Computed values

According to r2SCAN+SOC, cubic Pd3Te4 [#227] (remark: doubtful: it includes the strain energy of another functional's geometry) has a formation energy of -0.33 eV/atom.